Zr2Fe8Si3Ge [Amm2]
functional: PBEsol
mean distance from Ge to its 6 nearest neighbours: 2.358 Å

PtPdNi2SiGe3 [Pm]
functional: r2SCAN
mean distance from Ge to its 6 nearest neighbours: 2.508 Å
mean distance from Si to its 6 nearest neighbours: 2.419 Å

Sn4ZrGeS12 [C2/m]
functional: rev-vdW-DF2
mean distance from Ge to its 6 nearest neighbours: 2.489 Å
mean distance from Zr to its 6 nearest neighbours: 2.576 Å

Pd3NiSi3Ge [Pm]
functional: r2SCAN
mean distance from Ge to its 6 nearest neighbours: 2.539 Å
mean distance from Si to its 6 nearest neighbours: 2.476 Å